Computed values

| Crystal | System | Functional | Remark | Transition-state W–O distance (reacting atoms) [Å] | Transition-state Cl–Ti distance (reacting atoms) [Å] | Transition-state W–Cl distance (reacting atoms) [Å] | Transition-state O–Ti distance (reacting atoms) [Å] |
|---|---|---|---|---|---|---|---|
| TiN (100), bare | reaction [C2H3O2]* + WCl5 → Cl* + [C2H3O2]WCl4* at a full inhibitor layer of acetic acid (bound by AcOH → C2H3O2* + ½ H2; 5.6 per nm²), simulation cell cross-section 1.78 nm² | r2SCAN+rVV10 | an unconfirmed saddle | 2.08 | 2.31 | 3.15 | 4.53 |